We ran r2SCAN+rVV10 on CdTe2 (Pa-3, cubic) and found that its mean atomic volume is 30.8 A^3/atom.
When the point defect Li_Zn in CdZnS2 (Pna21, orthorhombic) is calculated with the study of a defect (r2SCAN, against HSE06's band edges, with one trapped carrier's self-interaction removed), the defect formation energy (DFE) with EF at the center of the band gap, under defect-favoring growth conditions is 0.18 eV.
We ran r2SCAN on ScV3O9 (C2/c, monoclinic) and found that its mean atomic volume is 16.4 A^3/atom.
When the (011) surface plane of orthorhombic PtSi (Pnma, orthorhombic) (slab: large) is calculated with r2SCAN, the r2SCAN-calculated hydrogen adsorption energy ΔE_H is -0.81 eV.
We ran r2SCAN on CdSc5N5 (P4/mmm, tetragonal) and found that its calculated energy band gap is 0.00 eV.
When LiCo34BO36 (Pm, monoclinic) is calculated with r2SCAN+U (remark: the magnetic order is undecided), the highest magnetic moment on any atom is 2.46 Bohr magnetons, the saturation magnetisation μ_0M_s is 0.08 T and the energy of the lowest non-ferromagnetic order relative to the ferromagnetic state is -52 meV per magnetic atom.
We ran r2SCAN+U+rVV10 on the (010) surface plane of Cu19O10 (P2/m, monoclinic) (remark: may be polar) and found that its E_surf is 0.99 J/m^2.
We ran r2SCAN on TaNiB (Pnma, orthorhombic) and found that its E_form is -0.67 eV/atom.
When Ra3ZnTe4 (Pnma) is calculated with r2SCAN+rVV10, the B0 is 30 GPa.
We ran r2SCAN on the (110) surface plane of Rh3Cu (I4/mmm, tetragonal) and found that its E_surf is 2.36 J/m^2.
When Na2HgSe2 (C2/m, monoclinic) is calculated with r2SCAN+rVV10, the E_form is -0.87 eV/atom.
When BaZnO2 (I-42d, tetragonal) is calculated with r2SCAN, the E_form is -2.17 eV/atom.
When the (01-1) surface plane of Sr4Sm4Ga3AlO16 (P1, triclinic) is calculated with r2SCAN+rVV10 (remark: about 0.7 eV more on a face of like energy; 4f levels left out), the electron affinity (semilocal DFT) is 1.37 eV and the ionisation potential from a semi-local functional is 5.79 eV.
When the (010) surface plane of ZrAs (Cmcm, orthorhombic) is calculated with r2SCAN, the E_surf is 0.83 J/m^2.
When Ca4CuHf3O12 (P-1, triclinic) is calculated with r2SCAN (remark: the magnetic order is undecided), the highest magnetic moment on any atom is 0.61 Bohr magnetons, the saturation magnetisation μ_0M_s is 0.05 T, the magnitude of the spin polarisation of the Fermi-level density of states is 100 % and the energy of the lowest non-ferromagnetic order relative to the ferromagnetic state is -0.3 meV per magnetic atom.
We ran r2SCAN on the (010) surface plane of CdZn4O5 (Pna21, orthorhombic) and found that its E_surf is 1.08 J/m^2.